DFT results

C_O with added H near the a-HfO2/a-InGaZnO4 interface, within non-crystalline InGaZnO4, 6.1 Å from interface no. 1 / r2SCAN (remark: one site in one model; the passivant doesn't stay bonded at the defect; its depth differs with its charge; this method missed its lab check) / O-H bond length (charge state +7): 0.982 Å / harmonic O-H stretch wavenumber (charge state +7): 3474 cm-1 / anharmonic O-H stretch wavenumber (charge state +7): 3245 cm-1 / harmonic O-D stretch wavenumber (charge state +7): 2529 cm-1 / anharmonic O-D stretch wavenumber (charge state +7): 2408 cm-1